{"formula": "sphalerite ZnSe", "case": "+1% biaxial strain in the (001) plane", "xc": "PET-OMat-S (machine-learned potential)", "elastic strain energy [meV atom⁻¹]": 1.067, "average in-plane normal stress (+ tensile, − compressive) [GPa]": 0.720}
{"formula": "Lu4TiO4Se4", "sg": "C2/m", "xc": "GGA-PBE", "atomic volume [Å³/atom]": 18.1}
{"formula": "Al3B5N8", "sg": "P3m1, No. 156", "case": "at 1 GPa", "xc": "PBE+D3(BJ)", "N(E) within ~0.4 eV of EF [states/eV per atom]": 0.176}
{"formula": "ordered Ga0.5Al0.5P", "sg": "P3m1, No. 156", "case": "at 5 GPa", "xc": "r²SCAN", "atomic volume [Å³/atom]": 19.6}